At the LAK ΔSCF on r²SCAN geometries level, an O atom (neighbours Ga at 1.82 Å (which has 4 O), In at 2.16 Å (6 O), In at 2.28 Å (4 O); 2.71 Å from the defect) at interstitial H (charge -1; as H on metal; nearest metals In at 1.7 Å, Ga at 2.9 Å, In at 2.9 Å, Ga at 3.4 Å and Ga at 3.5 Å) in InGaZnO$_{4}$ in a low-density amorphous state at 5.53 g/cm³ (remark: not checked against measurements; a learned potential made the glass; usually not the lowest form at this charge; includes a lasting rearrangement of the glass; without the cell's charged background, about 0.2 eV higher per unit of positive charge) shows a core-level O 1s binding-energy shift (relative to its element's mean in the defect-free film) of -0.60 eV.